Computed values

| formula | symmetry | case | functional | calculated band gap [eV] |
|---|---|---|---|---|
| Cu₃PS₂Se₂ | C2, no. 5 | shear strain of +2.25% between the [100] and [010] directions | HSE06+D4 | 1.32 |